Computed values

HSE06 predicts that Al3GaS4Te2 in Cm has a calculated band gap of 0.84 eV.

RS-DDH predicts that KIBr6 in P-1 has a calculated band gap of 3.30 eV.

SCAN predicts that Sr4TeSe3 in P4/mmm has a calculated band gap of 2.35 eV.

HSE03 predicts that Bi2SbTe3 in P-3m1 has a calculated band gap of 0.00 eV.

TASK predicts that Al3CuCo4 in R-3m (in the unit cell of Rh4CuAl3) has a calculated band gap of 0.00 eV.

PBEsol predicts that Cu3AsSe4 in P-43m (uniaxial strain ε = -3% along [001]) has a calculated band gap of 0.00 eV. When unstrained Cu3AsSe4 (I-42m) is measured, the band gap is 0.88 eV (298 K).

HSE06 predicts that Y3PSb2 in P-3m1 ((0001)-plane biaxial strain: -0.75%) has a calculated band gap of 0.00 eV.

r²SCAN gives TaTi5 in P-62m (uniaxial strain ε = +1.2% along [0001]) a calculated band gap of 0.00 eV.

mBJ predicts that Sn3SiS4Se4 in P2/m (+0.75% biaxial strain in the (100) plane) has a calculated band gap of 1.44 eV.

DSH predicts that Li8WSe3O16 in P2 has a calculated band gap of 6.16 eV.

HSE06 gives MnV3Zn2O8 in R-3m a calculated band gap of 0.00 eV.

HISS gives PbSrPI in Pmm2 (in the unit cell of SrPbPBr) a calculated band gap of 0.70 eV.

HSE06 gives Ru4ZrHf3 in Pmmm a calculated band gap of 0.00 eV.

LC-ωPBE predicts that Sn3Mg4GeAs8 in P1 (uniaxial strain ε = +2% along [001]) has a calculated band gap of 5.76 eV.

LDA gives TiLa2N2Te2 in I4/mmm (in the unit cell of La2TiN2Se2) a calculated band gap of 0.00 eV.

HSE06 gives kyanite (Al2SiO5) a calculated band gap of 7.73 eV. Measurements on it find a band gap of 9.4 eV (kyanite, 300 K, normal-incidence specular reflectance).

r²SCAN+rVV10 predicts that C4H10N4O2 in P21/c (+1.8% shear strain between [010] and [001]) has a calculated band gap of 4.66 eV.

rVV10 predicts that C6H8N2O2 in P21/c (+2% biaxial strain in the (010) plane, other dimensions held) has a calculated band gap of 2.11 eV.

r²SCAN gives RbIF in I4/mmm a calculated band gap of 1.70 eV.

revM11 gives yttrium disulfide in C2/m (in the unit cell of LuS2) a calculated band gap of 7.83 eV.

HSE06 predicts that Co3PdGeSi3 in R3 has a calculated band gap of 0.00 eV.

r²SCAN predicts that YbPo in Fm-3m (remark: doubtful) has a calculated band gap of 0.00 eV.

HSE12s+SOC predicts that V2HfN in P4/nmm has a calculated band gap of 0.00 eV.

HSE06+D3(BJ) gives C52H46O4 in P-1 (4 GPa) a calculated band gap of 2.43 eV.

OFR2 predicts that PdBaF5 in Immm ((001)-plane biaxial strain: +1%) has a calculated band gap of 0.00 eV.

r²SCAN gives AuMnF6 in R-3 a calculated band gap of 0.00 eV.

r²SCAN predicts that GaInB2As4 in P1 ((001)-plane biaxial strain: +1.5%) has a calculated band gap of 0.31 eV.

PBEsol gives In2Ga3P4Sb in Cm (on the lattice of In2Al3P4Sb) a calculated band gap of 0.57 eV.

mTASK gives Ruddlesden–Popper Nb2SrLi2O7 in I4/mmm ((001)-plane biaxial strain: +1%) a calculated band gap of 2.68 eV.

HSE06+D3 predicts that C4H12Br4FeAs in F-43m has a calculated band gap of 3.23 eV.

HSE06 gives LaCoNiGa5 in C2/c a calculated band gap of 0.00 eV.

PBEsol gives Nb3TaCs4N8 in P-4 a calculated band gap of 1.85 eV.